Computed values

DFT (r2SCAN) run on antipolar orthorhombic (Pbca) HfO2 with Mg on 3.12% of the cation sites and compensating vacancies on 1.56% of the O sites, clamped to the polar phase's (111) plane at +1% biaxial strain, in its own lowest orientation, one quasi-random Hf31MgO63 cell (remark: not checked against measurements) finished: smallest of the three pseudocubic lattice parameters = 5.038 Å, intermediate edge length of the pseudocubic cell = 5.088 Å, longest pseudocubic lattice constant = 5.259 Å
ωB97M-V//ωB97X-D3(BJ) run on the gas-phase dissociative electron attachment e⁻ + AlMe(acac) → Al(acac) + CH3⁻, acac: acetylacetonato (remark: not checked against measurements) finished: thermodynamic energy threshold E_thr at 0 K = 1.71 eV
HSE06 on r2SCAN geometries run on amorphous InGaZnO4 of low density (5.24 g/cm³), Zn atom (bonded to 4 O; 2.74 Å from the defect) at an O vacancy holding two H (charge 0; as two H on metals; the missing O was bonded to 1 In, 1 Ga and 1 Zn; nearest metals Ga at 1.7 Å, Zn at 1.8 Å, In at 2.7 Å, Zn at 2.8 Å and In at 3.5 Å) (remark: such values missed their lab check; a learned potential made the glass) finished: ⁶⁷Zn C_Q = 31.0 MHz
RPBE//rev-vdW-DF2 run on reaction Ir(acac)3* → Ir(CH3C(O)CC(CH3)O)(acac)2* + H* on Ir(111) precovered with 15.5 Si per nm², 1.61 nm² cell, acac: acetylacetonate (remark: it binds differently on the clean surface; the clean surface's cell may differ in width) finished: transition-state energy relative to that on the clean surface, both referenced to the gas phase = 0.89 eV
rev-vdW-DF2 run on one Cl adatom on unsupported puckered single-layer SnSe (remark: a carrier spreads over the cell; its spin or shape changed in this method; not checked against measurements) finished: E^f[D^0] with Cl2(g) as the reservoir = -1.12 eV
transition-state theory on HSE06-D3(BJ)//r2SCAN+rVV10 (no better than guessing on published processes) run on Si(100)-(2×1), with one H on each dimer atom versus amorphous SiO2 with 4.1 OH per nm², initial uptake of HfCl4 after the inhibitor trimethoxy(propyl)silane (100 Pa; a full layer wherever it stays), precursor at 10 Pa (remark: r2SCAN+rVV10 missed its lab check on sticking probabilities; first steps on ideal surfaces, not a film's selectivity; one patch of a glass that a learned potential made; the limits are for a further step that takes 1 s or no time; the slab has a lower form; this approach missed its lab check on selectivity) finished: lower-bound log10 uptake selectivity (rate on H-terminated Si over rate on SiO2) at 150 °C = -16.5, lower-bound log10 uptake selectivity (rate on H-terminated Si over rate on SiO2) at 250 °C = -14.2, lower-bound log10 uptake selectivity (rate on H-terminated Si over rate on SiO2) at 350 °C = -12.5, upper bound of log₁₀ of the uptake rate on hydrogen-terminated silicon relative to SiO2 at 150 °C = -10.7, upper bound of log₁₀ of the uptake rate on hydrogen-terminated silicon relative to SiO2 at 250 °C = -9.5, upper bound of log₁₀ of the uptake rate on hydrogen-terminated silicon relative to SiO2 at 350 °C = -8.6
PBE0-D3(BJ) run on gaseous MgCl(NH2) finished: magnitude of the dipole moment = 2.17 D, HOMO level = -6.71 eV, calculated HOMO–LUMO gap = 5.36 eV, zero-point correction = 66.0 kJ mol⁻¹, standard-state entropy at 298 K = 289 J/(mol K), harmonic wavenumber of the most intense infrared absorption = 760 cm^-1
rev-vdW-DF2 with spin-orbit coupling run on a 3-layer stack of InSe in AbbA BccB CaaC stacking, sites lettered from the bottom, anions in capitals, doped by two symmetric gates, carriers at 300 K, atoms held fixed, steps are vacuum above minus below, each extrapolated to the plane midway between the outermost atoms (remark: the same calculation in r2SCAN+rVV10 missed its lab check) finished: electrostatic potential step at n_e = 3×10¹³ cm⁻² = -29.1 mV
transition-state theory on r2SCAN+rVV10 run on a-Al2O3 with an OH site density of 7.2 sites/nm², reaction O-H* + Hf(NMe2)4 → O-Hf(NMe2)3* + HNMe2 (Hf(NMe2)4 = tetrakis(dimethylamido)hafnium) at a full inhibitor layer of bis(dimethylamino)dimethylsilane (bound by SiMe2(NMe2)2 + H* → SiC4H12N* + C2H7N; 1.8 per nm²), in-plane cell area 1.11 nm², pressure of the gas 10 Pa (remark: not checked against measurements; one patch of a glass that a learned potential made; the slab has a lower form; the top may be a constrained point on the way into the layer; with estimated vibrations) finished: log10(net TOF / s⁻¹) at 150 °C, without competing reactions = -3.7, log10(net TOF / s⁻¹) at 250 °C, without competing reactions = -4.3, log10(net TOF / s⁻¹) at 350 °C, without competing reactions = -4.8
RPBE//rev-vdW-DF2 run on fragmentation SiCl2SiCl3(a) → SiCl3(a) + SiCl2(a) on (210)-oriented TiSi with silicon termination (axis convention b < c < a) (remark: an earlier saddle may be higher) finished: energy barrier for the surface reaction from the adsorbed initial state = 0.91 eV
ωB97X-D3(BJ) run on gaseous GaBr3(py)⁻, doublet, anion of: tribromo(pyridine)gallium finished: Hirshfeld charge on Ga = 0.37 e, per-atom Br Hirshfeld charge = -0.30 e, Hirshfeld charge on the pyridine ligand = -0.46 e, Hirshfeld N_α − N_β for the Ga atom = 0.02, Hirshfeld spin on each Br = 0.00, Hirshfeld spin population on the pyridine ligand = 0.97
transition-state theory on rev-vdW-DF2//r2SCAN+rVV10 (no better than guessing on published processes) run on bare cubic TaN(100), distorted versus amorphous Si3N4 with 4.3 NH2 and 4.3 NH per nm², initial uptake of MoF6 with no inhibitor, precursor at 10 Pa (remark: this method missed its lab check on sticking probabilities; first steps on ideal surfaces, not a film's selectivity; one patch of a glass that a learned potential made; the slab has a lower form; this approach missed its lab check on selectivity; uptake on TaN(100) may be too high) finished: base-10 logarithm of the TaN(100)-to-Si3N4 uptake rate ratio at 250 °C = 2.2, base-10 logarithm of the TaN(100)-to-Si3N4 uptake rate ratio at 400 °C = 2.9, base-10 logarithm of the TaN(100)-to-Si3N4 uptake rate ratio at 550 °C = 3.3
r2SCAN ΔSCF on r2SCAN+rVV10 geometries run on hydroxylated monoclinic HfO2(-111) surface (2.3 terminal OH/nm², 2.3 bridging OH/nm²), F atom (bonded to Hf of the surface; accepting an H bond from O) of reacted NF3 (split into FN (on O) and 2 × F (on Hf)), surface coverage 0.76 nm⁻² (remark: its lab check passed, but had no case like this; other products may be lower) finished: F 1s core ionization energy (relative to the vacuum level of the surface with no adsorbate, calibrated using one experimental peak) = 688.62 eV
rev-vdW-DF2//r2SCAN+rVV10 run on Cu(100) slab, initially bare, with H surface coverage of 3.9 atoms per square nanometre, reaction H(g) → H(surface), 1.01 nm² surface cell (remark: r2SCAN+rVV10 missed its lab check) finished: mean energy of reaction for building up this coverage from zero = -2.53 eV
HSE06-D3(BJ)//r2SCAN+rVV10 run on amorphous Si3N4 with 4.3 NH2 and 4.3 NH per nm², reaction N-H* + Ru(tmm)(CO)3 → N-Ru(CO)3(tmm·H)* (Ru(tmm)(CO)3 = tricarbonyl(trimethylenemethane)ruthenium) at a full inhibitor layer of trichloro(propyl)silane (bound by Si(nPr)Cl3 + H* → SiC3H7Cl2* + HCl; 2.6 per nm²), 1.16 nm² cell (remark: not checked against measurements; a higher saddle may lie on the way; from a constrained structure, not a true saddle; its edge-sharing tetrahedra may be unusually reactive; one patch of a glass that a learned potential made; the slab has a lower form) finished: transition-state energy relative to the separated reactants = 2.38 eV, E_a from the adsorbed state = 3.03 eV, ΔE‡ shift of the TS level by the inhibitor (inhibited − uninhibited, best site on each) = 2.03 eV
ωB97M-V//PBE0-D3(BJ) run on gaseous Co(guan)2, guan: N,N'-diisopropyl-2-dimethylamidoguanidinato (remark: a ground state's spin is unsure) finished: ground-state spin multiplicity = 4